Crystal, Space group, Theory, Result
Y4SnGeSe2, "I-4m2, No. 119", r2SCAN+rVV10, nearest neighbours (Y–Ge) 2.89 Å; nearest neighbours (Y–Se) 2.92 Å; nearest neighbours (Y–Sn) 2.95 Å
Sc4TiAl, "Cmmm, No. 65", r²SCAN, resistivity times mean free path along worst axis 43.0 ×10⁻¹⁶ Ω m²
BaCeCuS4, "P21/m, No. 11", r²SCAN, reflectance (450 nm) 21 %; reflectance (550 nm) 26 %; reflectance (633 nm) 32 %; reflectance (650 nm) 32 %
Cr2CoNi9, "P4/mmm, No. 123", r²SCAN, interband ε2 (0.5 eV) 101; interband ε2 (0.75 eV) 74; interband ε2 (1 eV) 58; interband ε2 (1.25 eV) 55; interband ε2 (1.5 eV) 38; interband ε2 (2 eV) 22
Ba3Cu3Sc3InO12, "I222, No. 23", r²SCAN, effective density of valence states at 300 K 1.3e+20 per cm³; distance to the next valence band of its spin 0.00 eV; distance to the valence top of the other spin 0.89 eV
Na2ZrBr6, "R-3, No. 148", r2SCAN+rVV10 shifted to the HSE06 gap, refractive index at 589 nm (across c) 1.98; refractive index at 589 nm (along c) 1.99
Sc5Pt3, "P63/mcm, No. 193", r²SCAN, permittivity at 633 nm (ε1) -6.9; permittivity at 633 nm (ε2) 20
ScHf2Zn, "I4/mmm, No. 139", r²SCAN, absorption of a small sphere in water (400 to 700 nm) 17 μm²/μm³; absorption of a small sphere in water (700 to 1350 nm) 5.9 μm²/μm³
Ga3Al8, "C2/m, No. 12", r²SCAN, energy of formation 0.05 eV per atom
RbLiZnBr4, P21/m, r2SCAN+rVV10, mean electron mass 0.41 electron masses
Li3RaP2, "C2/m, No. 12", r²SCAN, energy of formation -0.89 eV per atom
K2AcPuS4, P2/m, r2SCAN+rVV10, hole mass (along b) 2.5 m_e; hole mass (along a) 5.8 m_e; hole mass (normal to the ab plane) 42 m_e
Sr2Al2Ge2P, "C2/m, No. 12", r²SCAN, shear modulus 26.9 GPa; Young's modulus 68.3 GPa; Poisson ratio 0.27; density 3.96 g/cm³; hydrostatic bulk modulus 47.3 GPa; universal anisotropy index 2.3
ZrMoAl, "Amm2, No. 38", r²SCAN, permittivity at 633 nm (ε1) -3.8; permittivity at 633 nm (ε2) 26
CsTl5O8, C2/m, r2SCAN shifted to the HSE06 gap, refractive index at long wavelengths 2.34; electronic permittivity 5.50; refractive index at 589 nm 2.65; birefringence at long wavelengths 0.053; birefringence at 589 nm 0.049; onset of direct absorption at 1 per μm 1.61 eV
BaHfGe2O7, C2, r²SCAN, nearest neighbours (Ge–O) 1.73 Å; nearest neighbours (Hf–O) 2.04 Å; nearest neighbours (Ba–O) 2.55 Å